Calculated properties

With r2SCAN+rVV10, we obtain for the reaction Si-O + HCl → Si-Cl + H-O of one molecule with one Si-O bond in densified a-SiO2 (encounter complex at a reactive Si–O bond of 1.65 Å, one chosen for a low product, attacked Si bound to 4 O, leaving O bound to 2 Si, angle 123° to the bond) (remark: the glass is a bond-switching model) a net Bader charge of the silicon atom under attack of 3.26 e, a partial charge (Bader) on the leaving O of -1.63 e, a q_Bader(Cl of the molecule) of -0.32 e and a net atomic charge of the transferred H from Bader analysis of 0.32 e.
With r2SCAN+rVV10, we obtain for the reaction Si-O + H2 → Si-H + H-O of one molecule with one Si-O bond in amorphous Hf2Si2O5N2 (at one 1.59 Å bond picked as typical, with the attacked Si bonded to 2 O and 2 N, and the leaving O to 1 Si and 1 Hf at an angle of 171° to the bond, in the product) (remark: a learned potential made the glass; the attacked bond doesn't fully break) a net Bader charge of the silicon atom under attack of 3.07 e, a partial charge (Bader) on the leaving O of -1.43 e, an atoms-in-molecules (AIM) net charge of the molecule's attacking hydrogen of -0.67 e and a net atomic charge of the transferred H from Bader analysis of 0.64 e.
Calculations on the reaction Si-O + H2 → Si-H + H-O of one molecule with one Si-O bond in vitreous Zn2SiO4 (at one 1.65 Å bond picked for a low product, with the attacked Si bonded to 4 O, and the leaving O to 1 Si and 2 Zn at angles of 91° and 111° to the bond, in the product) with r2SCAN+rVV10 (remark: a learned potential made the glass; other bonds change too; reducing the cations instead may be far more favourable) yield a net Bader charge of the silicon atom under attack of 3.13 e, a partial charge (Bader) on the leaving O of -1.25 e, an atoms-in-molecules (AIM) net charge of the molecule's attacking hydrogen of -0.67 e and a net atomic charge of the transferred H from Bader analysis of 0.62 e.
Calculations on the reaction Si-C + CH3OH → Si-OCH3 + H-C of one molecule with one Si-C bond in amorphous SiOCN with 11% H (modelled as Si40O40N18C10H14) (at one 1.84 Å bond picked as typical, with the attacked Si bonded to 1 O and 3 C, and the leaving C to 2 H and 2 Si at angles of 105°, 109° and 114° to the bond, at the transition state) with r2SCAN+rVV10 (remark: the glass is a bond-switching model) yield a net Bader charge of the silicon atom under attack of 2.82 e, a partial charge (Bader) on the leaving C of -1.34 e, a q_Bader(O of the molecule) of -1.28 e and a net atomic charge of the transferred H from Bader analysis of 0.46 e.
With r2SCAN+rVV10, we obtain for the reaction Si-O + H2S → Si-SH + H-O of one molecule with one Si-O bond in hydrogen-free a-SiOC containing 9 at.% carbon (Si42C10O64 cell) (at the TS for a typical Si–O bond with length 1.66 Å and Si–O–Si angle 129°, attacked Si having 3 O and 1 C neighbors, leaving O having 2 Si) (remark: the glass is a bond-switching model; a higher saddle may lie on the way) a net Bader charge of the silicon atom under attack of 2.97 e, a partial charge (Bader) on the leaving O of -1.48 e, a q_Bader(S of the molecule) of -0.60 e and a net atomic charge of the transferred H from Bader analysis of 0.63 e.
Calculations on the reaction Si-O + H2S → Si-SH + H-O of one molecule with one Si-O bond in organosilicate glass (SiCOH) with one methyl group to each Si (modelled as Si22C22O33H66) (at one 1.63 Å bond picked for a low transition state, with the attacked Si bonded to 3 O and 1 C, and the leaving O to 2 Si at an angle of 132° to the bond, with the molecule beside it, before it reacts) with r2SCAN+rVV10 (remark: the glass is a bond-switching model) yield a net Bader charge of the silicon atom under attack of 3.16 e, a partial charge (Bader) on the leaving O of -1.64 e, a q_Bader(S of the molecule) of -0.01 e and a net atomic charge of the transferred H from Bader analysis of 0.02 e.
Calculations on the reaction Si-O + CH3OH → Si-OCH3 + H-O of one molecule with one Si-O bond in amorphous SiO2 (OH/Si = 1/6, modeled as Si36O75H6) (in the product structure for one 1.63 Å bond of the attacked SiO4 unit, selected for low transition-state energy, the leaving O bridging 2 Si at an angle of 136°) with r2SCAN+rVV10 (remark: the glass is a bond-switching model) yield a net Bader charge of the silicon atom under attack of 3.26 e, a partial charge (Bader) on the leaving O of -1.46 e, a q_Bader(O of the molecule) of -1.41 e and a net atomic charge of the transferred H from Bader analysis of 0.66 e.
With r2SCAN+rVV10, we obtain for the reaction Si-O + H2S → Si-SH + H-O of one molecule with one Si-O bond in PSG with a cation fraction P/(P + Si) of 1/9 (model Si32P4O74) (activated complex for one scissile bond (1.62 Å, chosen for a low TS), attacked Si center bound to 4 O, leaving-group O to 2 Si at 132° to the scissile bond) (remark: the glass is a bond-switching model) a net Bader charge of the silicon atom under attack of 3.14 e, a partial charge (Bader) on the leaving O of -1.51 e, a q_Bader(S of the molecule) of -0.44 e and a net atomic charge of the transferred H from Bader analysis of 0.44 e.
Calculations on the reaction Si-CH3 + H2S → Si-SH + CH4 of one molecule with one Si-CH3 bond in amorphous Si40C44H60 (SiC:H, [H] = 42 at.%) (one 1.86 Å bond picked as representative, attacked Si with 4 C and leaving C with 3 H + 1 Si at 107°/113°/114° to the bond, unexposed site) with r2SCAN+rVV10 (remark: the glass is a bond-switching model) yield a net Bader charge of the silicon atom under attack of 2.75 e and a partial charge (Bader) on the leaving C of -0.76 e.
With r2SCAN+rVV10, we obtain for the reaction Si-O + H2S → Si-SH + H-O of one molecule with one Si-O bond in borophosphosilicate glass with three B and two P to 14 Si (modelled as Si28B6P4O75) (at one 1.61 Å bond picked as typical, with the attacked Si bonded to 4 O, and the leaving O to 2 Si at an angle of 150° to the bond, at the transition state) (remark: the glass is a bond-switching model) a net Bader charge of the silicon atom under attack of 3.19 e, a partial charge (Bader) on the leaving O of -1.52 e, a q_Bader(S of the molecule) of -0.58 e and a net atomic charge of the transferred H from Bader analysis of 0.57 e.
With r2SCAN+rVV10, we obtain for the reaction Si-C + CH3OH → Si-OCH3 + H-C of one molecule with one Si-C bond in organosilicate glass (SiCOH) with CH2 as a quarter of its bridges (modelled as Si32C16O48H32) (at one 1.86 Å bond picked for a low transition state, with the attacked Si bonded to 3 O and 1 C, and the leaving C to 2 H and 2 Si at angles of 110°, 110° and 112° to the bond, with the molecule beside it, before it reacts) (remark: the glass is a bond-switching model) a net Bader charge of the silicon atom under attack of 3.14 e, a partial charge (Bader) on the leaving C of -1.52 e, a q_Bader(O of the molecule) of -1.20 e and a net atomic charge of the transferred H from Bader analysis of 0.63 e.
Calculations on the reaction Si-O + CH3OH → Si-OCH3 + H-O of one molecule with one Si-O bond in OSG (SiCOH) with one methyl group per three Si atoms (modeled as Si30C10O55H30) (at one typical 1.62 Å bond of the attacked SiO4 unit, leaving O shared by 2 Si with a bond angle of 136°, molecule adjacent prior to reaction) with r2SCAN+rVV10 (remark: the glass is a bond-switching model) yield a net Bader charge of the silicon atom under attack of 3.27 e, a partial charge (Bader) on the leaving O of -1.63 e, a q_Bader(O of the molecule) of -1.18 e and a net atomic charge of the transferred H from Bader analysis of 0.62 e.
With r2SCAN+rVV10, we obtain for the reaction Si-O + HCl → Si-Cl + H-O of one molecule with one Si-O bond in amorphous Si4O5N2 (at one 1.64 Å bond picked as typical, with the attacked Si bonded to 3 O and 1 N, and the leaving O to 2 Si at an angle of 117° to the bond, in the product) (remark: a learned potential made the glass) a net Bader charge of the silicon atom under attack of 3.15 e, a partial charge (Bader) on the leaving O of -1.50 e, a q_Bader(Cl of the molecule) of -0.76 e and a net atomic charge of the transferred H from Bader analysis of 0.67 e.
Calculations on the reaction Si-N + CH3OH → Si-OCH3 + H-N of one molecule with one Si-N bond in amorphous Si2N2O (at one 1.69 Å bond picked as typical, with the attacked Si bonded to 1 O and 3 N, and the leaving N to 3 Si at angles of 90° and 156° to the bond, in the product) with r2SCAN+rVV10 (remark: a learned potential made the glass; other bonds change too; the attacked bond doesn't fully break) yield a net Bader charge of the silicon atom under attack of 3.15 e, a partial charge (Bader) on the leaving N of -2.06 e, a q_Bader(O of the molecule) of -1.41 e and a net atomic charge of the transferred H from Bader analysis of 0.47 e.
With r2SCAN+rVV10, we obtain for the reaction Si-O + H2S → Si-SH + H-O of one molecule with one Si-O bond in porous organosilicate glass (SiCOH) with a CH3:Si ratio of 2:3 (Si27C18O45H54 model) (no molecule present yet, one scissile bond of 1.61 Å chosen for a low-energy TS, Si to be attacked linked to 4 O, leaving-group O linked to 2 Si at 146° to that bond) (remark: the glass is a bond-switching model) a net Bader charge of the silicon atom under attack of 3.27 e and a partial charge (Bader) on the leaving O of -1.64 e.
Calculations on the reaction Si-O + H2S → Si-SH + H-O of one molecule with one Si-O bond in fluorosilicate glass (SiOF) with 7% F (modelled as Si36F8O68) (at one 1.61 Å bond picked as typical, with the attacked Si bonded to 4 O, and the leaving O to 2 Si at an angle of 168° to the bond, at the transition state) with r2SCAN+rVV10 (remark: the glass is a bond-switching model) yield a net Bader charge of the silicon atom under attack of 3.16 e, a partial charge (Bader) on the leaving O of -1.52 e, a q_Bader(S of the molecule) of -0.59 e and a net atomic charge of the transferred H from Bader analysis of 0.64 e.
With r2SCAN+rVV10, we obtain for the reaction Si-O + HCl → Si-Cl + H-O of one molecule with one Si-O bond in amorphous SiOₓ with x = 1.5 (modelled as Si44O66) (at one 1.63 Å bond picked as typical, with the attacked Si bonded to 4 O, and the leaving O to 2 Si at an angle of 156° to the bond, at the transition state) (remark: the glass is a bond-switching model) a net Bader charge of the silicon atom under attack of 3.18 e, a partial charge (Bader) on the leaving O of -1.52 e, a q_Bader(Cl of the molecule) of -0.72 e and a net atomic charge of the transferred H from Bader analysis of 0.65 e.
With r2SCAN+rVV10, we obtain for the reaction Si-O + H2O → Si-OH + H-O of one molecule with one Si-O bond in vitreous TiSi2O6 (1.66 Å Si–O bond, the one site taken for a low TS, attacked Si neighbours 4 O, leaving O neighbours 1 Si and 1 Ti, 142° to the bond, TS configuration) (remark: a learned potential made the glass; other bonds change too) a net Bader charge of the silicon atom under attack of 3.25 e, a partial charge (Bader) on the leaving O of -1.07 e, a q_Bader(O of the molecule) of -1.46 e and a net atomic charge of the transferred H from Bader analysis of 0.72 e.
Calculations on the reaction Si-H + H2 → Si-H + H2 of one molecule with one Si-H bond in Si-rich hydrogenated amorphous silicon nitride (a-SiN:H, 13 at.% H, Si52N56H16 supercell) (at one 1.5 Å bond picked for a low transition state, with the attacked Si bonded to 1 H, 1 N and 2 Si, and the leaving H to 1 Si, in the product) with r2SCAN+rVV10 (remark: the glass is a bond-switching model; the search may have missed a lower form) yield a net Bader charge of the silicon atom under attack of 1.44 e and an atoms-in-molecules (AIM) net charge of the molecule's attacking hydrogen of -0.65 e.
Calculations on the reaction Si-O + H2 → Si-H + H-O of one molecule with one Si-O bond in amorphous Al2SiO5 (at one 1.57 Å bond picked for a low transition state, with the attacked Si bonded to 4 O, and the leaving O to 1 Si and 1 Al at an angle of 121° to the bond, before the molecule comes) with r2SCAN+rVV10 (remark: a learned potential made the glass) yield a net Bader charge of the silicon atom under attack of 3.24 e and a partial charge (Bader) on the leaving O of -1.62 e.
With r2SCAN+rVV10, we obtain for the reaction Si-N + CH3OH → Si-OCH3 + H-N of one molecule with one Si-N bond in H-containing amorphous SiBCN (8 at.% H, simulated as Si28B24N54C8H10) (at one 1.84 Å bond picked for a low transition state and for a low product, with the attacked Si bonded to 4 N, and the leaving N to 3 Si at angles of 108° and 129° to the bond, at the transition state) (remark: the glass is a bond-switching model) a net Bader charge of the silicon atom under attack of 3.04 e, a partial charge (Bader) on the leaving N of -2.18 e, a q_Bader(O of the molecule) of -1.35 e and a net atomic charge of the transferred H from Bader analysis of 0.67 e.
Calculations on the reaction Si-Si + NH3 → Si-NH2 + H-Si of one molecule with one Si-Si bond in a-SiO_x with x = 1.75 (simulation cell: Si40O70) (at one 2.32 Å bond picked as typical, with the attacked Si bonded to 3 O and 1 Si, and the leaving Si to 2 O and 2 Si at angles of 106°, 106° and 117° to the bond, before the molecule comes) with r2SCAN+rVV10 (remark: the glass is a bond-switching model) yield a net Bader charge of the silicon atom under attack of 2.26 e and a partial charge (Bader) on the leaving Si of 1.89 e.